DFT results

## Ga5AlP2As4 in P3m1
HSE06 results
calculated width of the largest electronic gap close to EF: 1.567 eV
calculated energy gap between occupied and unoccupied states: 1.567 eV

## TaLaBa2O6 in No. 148
GW (G0W0@HSE06) results
calculated width of the largest electronic gap close to EF: 5.471 eV
calculated energy gap between occupied and unoccupied states: 5.471 eV

## ordered ZnSe0.75Te0.25 in No. 121
HSE06 results
calculated width of the largest electronic gap close to EF: 2.244 eV
calculated energy gap between occupied and unoccupied states: 2.244 eV

## zircon-type ZrSiO4, Fe substituting for Zr (Fe_Zr), 1 in every 6 substituted
HSE06 results
remark: doubtful
calculated width of the largest electronic gap close to EF: 3.576 eV
total magnetization of the cell: 6 Bohr magnetons
experimental value: undoped ZrSiO4 (body-centred tetragonal, I41/amd): band gap 6.5 eV (approximate experimental value)

## Al2BaS2Se2 in No. 66, As substituting for S (As_S), 1 in every 8 substituted
DD-r2SCANH results
remark: doubtful
calculated width of the largest electronic gap close to EF: 2.103 eV

## Ag2BaGeSSe3 in No. 1
r2SCAN results
calculated width of the largest electronic gap close to EF: 0.686 eV
calculated energy gap between occupied and unoccupied states: 0.686 eV

## SrCuBiSe3 in P-1
DD-r2SCANH results
calculated width of the largest electronic gap close to EF: 1.488 eV
calculated energy gap between occupied and unoccupied states: 1.488 eV

## InAsS3 in No. 62, Si substituting for As (Si_As), 1 in every 8 substituted
HSE06+D3(BJ) results
remark: doubtful: the cells may be in different spin or electronic states, so their differences needn't come from the stated change
calculated width of the largest electronic gap close to EF: 0.789 eV
total magnetization of the cell: 0.000 Bohr magnetons
largest atomic spin magnetic moment: 0.082 Bohr magnetons

## CaBa2S3 in No. 164, Na substituting for Ba (Na_Ba), 1 in every 8 substituted
HSE06 results
calculated width of the largest electronic gap close to EF: 3.123 eV
calculated energy gap between occupied and unoccupied states: 0.000 eV

## SiP2O7 in No. 14, Bi substituting for Si (Bi_Si), 1 in every 4 substituted
GW (G0W0@r2SCAN) results
calculated width of the largest electronic gap close to EF: 4.042 eV
calculated energy gap between occupied and unoccupied states: 1.903 eV

## In3N2P in No. 146, Pb substituting for In (Pb_In) (site 3 of 4), 1 in every 12 substituted
mTASK results
calculated width of the largest electronic gap close to EF: 0.398 eV
calculated energy gap between occupied and unoccupied states: 0.000 eV

## InHS in No. 2, Cl substituting for S (Cl_S), 1 in every 8 substituted
HSE06+D3(BJ) results
calculated width of the largest electronic gap close to EF: 1.728 eV
calculated energy gap between occupied and unoccupied states: 0.000 eV